Ni2SeO in P4/mmm was studied in PW91, where its computed band-gap energy equals 0.00 eV.